DFT results

## Ca2Fe2N3 (C2/m, monoclinic)
DFT (PBEsol) results
average volume per atom: 12.0 Å³ per atom